Computed values

loss of one H⁺ and 2 H2O from [BiCl(H2O)7]²⁺ to give [BiCl(OH)(H2O)4]⁺ in aqueous solution / LC-ωPBE-D3(BJ)/SMD//B3LYP-D4 with no outer waters and a literature proton hydration energy (remark: the same calculation in ωB97M-V/SMD missed its lab check; the method's mean absolute error on like measurements is 4.1 log units) / pK_a at 25 °C 0.0
polar orthorhombic (Pca21) Hf0.5Zr0.5O2 with Ca on 3.12% of the cation sites and compensating vacancies on 1.56% of the O sites, (001) film at -2% biaxial strain, one quasi-random Zr16Hf15CaO63 cell / r²SCAN+rVV10 (remark: not checked against measurements) / lattice parameter a 5.148 Å / b-axis lattice parameter 4.944 Å / c lattice parameter 5.153 Å
amorphous hydrogenated silicon carbonitride (a-SiCN:H) containing 39 at.% hydrogen (Si36N22C28H54 model), reaction Si-N + H2O → Si-OH + H-N of one molecule with one Si-N bond, one representative reaction site, r(Si–N) = 1.72 Å, first shell of attacked Si: 3 N + 1 C, of leaving N: 1 H + 2 Si, at 118° and 128° from the N–Si bond / r²SCAN+rVV10 (remark: not checked against measurements; the glass is a bond-switching model) / energy of the pre-reaction complex relative to the gas-phase molecule and the bare glass -0.31 eV
the gas-phase dissociation ZnCl(OAc)⁻ → Zn(OAc) + Cl⁻ / ωB97M-V//ωB97X-D3(BJ) (remark: not checked against measurements) / energy of dissociation at 0 K 1.69 eV
gas-phase DEA reaction TeOCl + e⁻ → TeCl⁻ + O / CCSD(T)//ωB97X-D3(BJ) (remark: not checked against measurements) / Eth (thermochemical, 0 K) 1.31 eV
β-Si3N4(0001) with 6.0 NH2 and 6.0 NH per nm², Mg atom (bonded to 7 C, and to N of the surface) of intact adsorbed MgCp2, coverage 0.67 per nm² / HSE06 ΔSCF on r²SCAN+rVV10 geometries (remark: its lab check passed, but had no case like this; partly dissociated, with a bond stretched by over 18%; its calibration, in a metal, may not carry over) / Mg 2p3/2 binding energy (referenced to the vacuum level of the adsorbate-free surface, calibrated to one measured line) 54.75 eV
gaseous MoF5(NHtBu), name: (tert-butylamido)pentafluoromolybdenum / PBE0-D3(BJ)//ωB97X-D3(BJ) (remark: not checked against measurements) / ionisation energy (vertical) 10.33 eV / vertical electron affinity (VEA) 2.78 eV / AEA 3.42 eV / VDE (anion) 3.81 eV
amorphous TiO2 with 4.1 OH/nm², reaction C5H7O2* + H2 → Hacac + H* at a full inhibitor layer of acetylacetone (enol) (bound by Hacac + OH* → C5H7O2* + H2O; 2.0 per nm²), surface cell area 1.46 nm², p = 10 Pa / transition-state theory on ωB97M-V//r²SCAN+rVV10 (remark: r2SCAN+rVV10 missed its lab check on layers' densities and losses; one patch of a glass that a learned potential made) / Arrhenius activation energy at 250 °C, relative to the adsorbed state 1.81 eV / log10 of the forward rate constant from the adsorbed state (s⁻¹) at 250 °C -6.1 / log10 of the rate constant of the reverse reaction in s⁻¹ at 250 °C 12.2 / Arrhenius activation energy for desorption of the gaseous product at 250 °C 0.55 eV / decadic logarithm of the rate constant for release of the gaseous product from the surface in s⁻¹ at 250 °C 12.9 / log10 of the reaction probability at 250 °C -18.9
3-atom Pt cluster on bare β-Mo2N(001), lowest-energy structure found, unreacted with the surface / DFT-PBEsol (remark: the same calculation in r2SCAN+rVV10 missed its lab check; rests on an intact structure that is metastable against reacting with the surface; the program warned about an electronic state; the flat form isn't level) / binding energy per atom relative to free atoms (positive = bound) 6.21 eV
M-phase (P21/c) HfO2 (010) film with 6 layers of metal ions and vacuum on both sides, with 2 adsorbed HF per face in a 26 Å² surface unit cell / HSE06 on r²SCAN+rVV10 geometries (remark: not checked against measurements; sensitive to the arrangement of H; the k-mesh can miss a band edge) / χ (bulk CBM, two-surface average) 2.68 eV
elementary step AlH3F* + TiF3* → TiHF3* + AlH2F* on the Al-terminated (110) surface of γ-TiAl / harmonic transition-state theory on r²SCAN+rVV10//rev-vdW-DF2 (remark: the same calculation in rev-vdW-DF2 missed its lab check on barriers; a bond is so stretched that an adsorbate may be little more than its pieces; the barrier may be far too high, as the path may not begin at the reactant's lowest pose; the path may not begin at the reactant's pose; the slab's lower magnetic state isn't used) / log10 kb (s⁻¹ per site, unit coverages) at 300 °C 4.9
interstitial Cl in a stack of amorphous SiO2 between Mo(110) electrodes with 1.8 more O per nm², 1.9 Å from the electrode's outer plane at interface 1, 8.9×10¹³ per cm² / LAK (remark: one site in one model; not checked against measurements) / defect formation energy at the electrode Fermi level, referenced to Cl2 molecules -2.84 eV
aqueous conversion of [Cu(NH2OH)(OH)(H2O)3]⁺ (square pyramidal, doublet, ligand bound by 1 amine N, protonated at O on N) to [Cu(NH2OH)(OH)(H2O)4]⁺ (octahedral, doublet, ligand bound by 1 amine N, protonated at O on N), balanced by liquid water; ligand, in any protonation state: hydroxylamine / ωB97M-V/SMD//B3LYP-D4 with no outer waters (remark: not checked against measurements) / standard Gibbs free energy change at 25 °C 1.7 kJ mol⁻¹
single Mo adatom on one layer of pseudomorphic Pd on Cu(100) / DFT-PBEsol (remark: the same calculation in r2SCAN+rVV10 missed its lab check on metal adatoms; the adatom is metastable, as it's lower once it enters or rearranges the surface; the adatom is partly embedded, or the surface buckles under it; functionals disagree on its spin; the added element's arrangement is assumed) / adsorption energy relative to the free atom (negative = bound) -4.440 eV
a free-standing (110) film of 4 cation layers cut from tetragonal (P42/nmc) ZrO2, indexed on a 3.6 × 3.6 × 5.2 Å cell, with 2 H2O taken up on each face per 26 Å² cell / HSE06 on r²SCAN+rVV10 geometries (remark: not checked against measurements; sensitive to the arrangement of H; the k-mesh can miss a band edge) / average ionization potential of the two surfaces 6.71 eV / χ (mean of both faces) 0.86 eV / theoretical band gap (counting any surface states) 5.84 eV
Σ19 (116)[1-10] symmetric tilt grain boundary in fcc Ir / PBEsol + Landauer transport (remark: the same calculation in r2SCAN missed its lab check; may include another fault beside the boundary; may depend on the cell's size) / resistance–area product (RA) 0.637 fΩ m² / electron reflection coefficient R (mean) 56.8 % / Landauer conductance per unit cross-sectional area 0.8910 ×10¹⁵ S/m²
wurtzite AlN in P6_3mc, Li substitutional on Al, charge q = 0, 2S = 2, n_def = 1×10²⁰ cm⁻³, T = 300 K, BTE-RTA / r²SCAN + T-matrix and Boltzmann transport (remark: this method missed its lab check; leaves out scattering by the defect's spin or reorientation; the change in the bonds probably reaches beyond the atoms calculated; rough, as its electronic state depends on the k-points) / cut-off frequency below which phonon modes account for 50% of the lattice heat conduction 3.2 THz / mean free path below which phonons carry 50% of the heat 450 nm
SiMe3(NMe2) adsorbed on Si(111), with one CH3 on each top Si atom, molecular adsorbate, areal density 0.87 nm⁻² / r²SCAN+rVV10 / net QTAIM charge of the adsorbate 0.00 e / vacuum level shift upon adsorption -0.12 eV
dissociative electron attachment to gas-phase GaH2(NiPr2) yielding H⁻ and GaH(NiPr2) / PBE0-D3(BJ)//ωB97X-D3(BJ) (remark: not checked against measurements) / Eth (thermochemical, 0 K) 2.73 eV
P–Pb pair (neutral atoms, isolated), lowest state found, E(AB) − E(A) − E(B) / scalar-relativistic PBE0 (remark: not checked against measurements; lacks spin-orbit coupling, which matters here) / pair interaction energy at an interatomic distance of 1.6 Å 9.735 eV / pair interaction energy at an interatomic distance of 1.8 Å 2.081 eV / pair interaction energy at an interatomic distance of 2 Å -1.132 eV / pair interaction energy at an interatomic distance of 2.2 Å -2.197 eV
F-atom loss on electron ionization of gaseous WSF (products: WS⁺ + F + 2 e⁻) / PBE0-D3(BJ)//ωB97X-D3(BJ) (remark: not checked against measurements) / Eth (thermochemical, 0 K) 13.43 eV
aqueous [Cu(CH4N2S)(H2O)5]²⁺, octahedral, doublet, ligand bound by 1 S; ligand, in any protonation state: thiourea / ωB97M-V/SMD//B3LYP-D4 with no outer waters (remark: a structure keeps a stray imaginary mode) / orbital energy of the HOMO -9.454 eV / E_LUMO (possibly a diffuse state) -1.356 eV / continuum solvation free energy ΔG_solv -836.0 kJ mol⁻¹ / dipole moment (origin at the center of mass) 8.81 D
gaseous SiMe3(SH), name: trimethyl(sulfanyl)silane / ωB97X-D3(BJ) / zero-point vibrational energy 3.301 eV
C15 ZrMo2 in Fd-3m / r²SCAN + Boltzmann transport with electron-phonon scattering (remark: this method missed its lab check on Hall coefficients for a constant mean free path) / ordinary Hall coefficient R0 in the weak-field limit at 295 K (negative for electron-like carriers) 1.31 ×10⁻¹⁰ m³/C / Hall mobility limited by electron-phonon scattering at T = 295 K 10 cm²/(V s)